Calculations on ThNbO4F (C2/c, #15) with DFT-r2SCAN yield a ΔEf of -3.35 eV atom⁻¹.
With DFT-r2SCAN, we obtain for Tl4SnS4 (P21, #4) a ΔEf of -0.49 eV atom⁻¹.
Calculations on Ni3PtN (Pm-3m, #221) with DFT-r2SCAN yield a ΔEf of -0.03 eV atom⁻¹.
Calculations on BiSbO3 (R-3, #148) with DFT-r2SCAN yield a ΔEf of -1.24 eV atom⁻¹.
Calculations on half-Heusler ScPtSb (F-43m) with r2SCAN+rVV10 yield a ΔEf of -1.29 eV atom⁻¹.
Calculations on Ag2SnBr6 (R-3, #148) with r2SCAN+rVV10 yield a ΔEf of -0.62 eV atom⁻¹.
Calculations on Mn3NiSi (Cm) with DFT-r2SCAN yield a ΔEf of -0.26 eV atom⁻¹.
Calculations on Re3AsS3 (R-3) with DFT-r2SCAN yield a ΔEf of -0.44 eV atom⁻¹.
Calculations on YbSbO4 (Pnc2, #30) with DFT-HSE06 yield a ΔEf of -2.27 eV atom⁻¹.
Calculations on TiRh6B3 (P63mc, #186) with DFT-r2SCAN yield a ΔEf of -0.51 eV atom⁻¹.
Calculations on GdV3Te6 (P-1, #2) with r2SCAN+rVV10 yield a ΔEf of -0.77 eV atom⁻¹.
Calculations on La10Te9 (P4/m, #83) with r2SCAN+rVV10 yield a ΔEf of -1.70 eV atom⁻¹.
Calculations on Hf4NiP (P4/mcc, #124) with DFT-r2SCAN yield a ΔEf of -0.68 eV atom⁻¹.
With DFT-r2SCAN, we obtain for KBaLu(BO3)2 (R3m, #160) a ΔEf of -3.05 eV atom⁻¹.
With DFT-r2SCAN, we obtain for HfZrN2 (P63/mmc) (no spin) a ΔEf of -1.97 eV atom⁻¹.
Calculations on Na3Ca3AlAs4 (P63mc, #186) with r2SCAN+rVV10 yield a ΔEf of -1.04 eV atom⁻¹.
Calculations on CaEuZr2O6 (Pmc21, #26) with DFT-r2SCAN yield a ΔEf of -3.58 eV atom⁻¹.
With r2SCAN+U, we obtain for Cs3VI2Br3 (Cmcm, #63) a ΔEf of -1.64 eV atom⁻¹.
With DFT-r2SCAN, we obtain for Cs3AgTe2 (R-3c) a ΔEf of -1.01 eV atom⁻¹.
Calculations on Be(BF4)F (P212121, #19) with DFT-r2SCAN yield a ΔEf of -3.20 eV atom⁻¹.
Calculations on V5F18 (C2/m, #12) with r2SCAN+U yield a ΔEf of -3.04 eV atom⁻¹.
Calculations on MgZrSb (P4/nmm, #129) with DFT-PBE yield a ΔEf of -0.55 eV atom⁻¹.
With DFT-r2SCAN, we obtain for Rb2NaReO5 (I4mm, #107) a ΔEf of -1.94 eV atom⁻¹.
Calculations on CdXe2Br2 (P-3m1, #164) with rev-vdW-DF2 yield a ΔEf of -0.57 eV atom⁻¹.